Calculated properties

Calculations on hydrogen at an interstitial site in mercury rhodium selenide (HgRh2Se4) (space group Fd-3m) with r2SCAN with HSE06 band edges yield a transition level above valence band (+1/0) of 0.94 eV and a transition level below conduction band (+1/0) of 0.01 eV.